DFT results

Cu2Zn3S4 (Cmm2, #35) by r2SCAN+rVV10 => D_calc 4.57 g/cc, ΔE vs. competing phases 133 meV/atom, atomization energy per atom 3.44 eV per atom
WFeSi2 (P-6m2, #187) by r2SCAN => D_calc 9.19 g/cc, ΔE vs. competing phases 253 meV/atom, atomization energy per atom 5.52 eV per atom, total density of states (TDOS) at EF 0.27 per eV per atom
SrPdSi (P2_13, #198) by r2SCAN => D_calc 5.31 g/cc, ΔE vs. competing phases -59 meV/atom, atomization energy per atom 4.33 eV per atom, total density of states (TDOS) at EF 0.20 per eV per atom
Mg2Mn3Ga (R-3m, #166) by r2SCAN => D_calc 4.58 g/cc, ΔE vs. competing phases 45 meV/atom, atomization energy per atom 2.73 eV per atom, total density of states (TDOS) at EF 0.64 per eV per atom
Cu2Hg2SiSe5 (C2221) by r2SCAN+rVV10 => D_calc 6.77 g/cc, ΔE vs. competing phases 9 meV/atom, atomization energy per atom 3.12 eV per atom, total density of states (TDOS) at EF 0.00 per eV per atom
CrSi3 (Fmmm, #69) by r2SCAN => D_calc 4.36 g/cc, ΔE vs. competing phases 261 meV/atom, atomization energy per atom 4.31 eV per atom, total density of states (TDOS) at EF 0.22 per eV per atom
AgCuGeSe3 (Cc, #9), no spin by r2SCAN+rVV10 => D_calc 5.76 g/cc, atomization energy per atom 3.49 eV per atom, total density of states (TDOS) at EF 0.003 per eV per atom
Sr5CaRu3H18 (I-4m2, #119) by r2SCAN => D_calc 4.15 g/cc, ΔE vs. competing phases 5 meV/atom, atomization energy per atom 3.36 eV per atom
Cu2Mg2O3 (Cmm2) by r2SCAN => D_calc 5.30 g/cc, ΔE vs. competing phases 37 meV/atom, atomization energy per atom 4.70 eV per atom, total density of states (TDOS) at EF 0.09 per eV per atom
YAuRu2O6 (P4/nbm, #125) by r2SCAN => D_calc 8.34 g/cc, ΔE vs. competing phases 344 meV/atom, atomization energy per atom 5.11 eV per atom
ordered Cd0.5Zn0.5BAs2 (I-42m, #121) by r2SCAN+rVV10 => D_calc 5.78 g/cc, ΔE vs. competing phases 204 meV/atom, atomization energy per atom 3.46 eV per atom, total density of states (TDOS) at EF 0.17 per eV per atom
vanadium monoselenide (P6_3/mmc, #194) by r2SCAN+rVV10 => D_calc 5.94 g/cc, ΔE vs. competing phases -112 meV/atom, atomization energy per atom 4.88 eV per atom
Ni3Mn2NbO8 (C2/m, #12) by r2SCAN+U => D_calc 5.42 g/cc, ΔE vs. competing phases 93 meV/atom, total density of states (TDOS) at EF 0.17 per eV per atom
Mn2Fe2OsF15 (P2_1/c, #14) by r2SCAN+U => D_calc 4.24 g/cc, ΔE vs. competing phases 18 meV/atom
TiSi3 (P-1, #2) by r2SCAN => D_calc 3.56 g/cc, ΔE vs. competing phases 65 meV/atom, atomization energy per atom 5.02 eV per atom, total density of states (TDOS) at EF 0.22 per eV per atom
Mn6CoIr2 (C2/m) by r2SCAN => D_calc 10.58 g/cc, ΔE vs. competing phases 46 meV/atom, atomization energy per atom 4.56 eV per atom, total density of states (TDOS) at EF 0.29 per eV per atom